Computed values

When tetragonal TaNi4Be (P4/nmm) is calculated with r²SCAN, the rigidity modulus is 113 GPa and the elastic modulus is 291 GPa.

We ran r²SCAN on a (11-20)-oriented surface of rhombohedral TiMnCoNiSb2 (R3m) and found that its E_vac − EF is 4.31 eV.

When tetragonal Co2Zn2N (P4/mmm) (face: (0 0 1)) is calculated with a learned potential, on slabs that it relaxed and DFT didn't, the ⟨γ⟩_Wulff (MLIP-relaxed slabs, not DFT-relaxed) is 1.05 J m-2, the surface area share of the dominant form in the equilibrium morphology (slabs relaxed by ML potential, not DFT) is 23 %, the equilibrium morphology flatness from MLFF-optimised slabs without DFT re-optimisation is 1.31, the elongation of the Wulff polyhedron based on surface slabs relaxed by a machine-learned force field instead of DFT is 1, the Wulff shape sphericity (MLIP-relaxed slabs, no DFT relaxation) is 0.95 and the Wulff area fraction of {001} from slabs relaxed with a machine-learned potential and not with DFT is 23 %.

We ran r²SCAN on monoclinic CoGaO3 (C2/m) and found that its formation energy per atom is -1.65 eV atom⁻¹.

We ran r²SCAN on Ta2Co3Rh3 (Im-3m) and found that its rigidity modulus is 80 GPa and its elastic modulus is 216 GPa.

We ran r²SCAN on trigonal Li3Ru2IrAl6 (P-3m1) and found that its bulk modulus is 137 GPa.

When orthorhombic Tl2HfO3 (Pnma) is calculated with r²SCAN, the formation energy per atom is -2.19 eV atom⁻¹.

When trigonal Ni3Ga2Si (P-3m1) is calculated with r²SCAN, the atomic volume is 11.5 Å³ per atom.

We ran r²SCAN on monoclinic ScZrTe4 (P2/m) and found that its computed bandgap energy is 0.00 eV.

We ran r2SCAN+rVV10 on a (001)-oriented surface of orthorhombic Rb2CdO2 (Pbcn) (remark: perhaps lowered by a distortion) and found that its specific surface energy is 0.55 J m-2.

When tetragonal Sc10Zr10Ru15Ag9Si (I4) is calculated with r²SCAN, the bulk modulus is 144 GPa.

We ran r²SCAN on GdHf6NbO16 (P1) and found that its atomic volume is 11.5 Å³ per atom.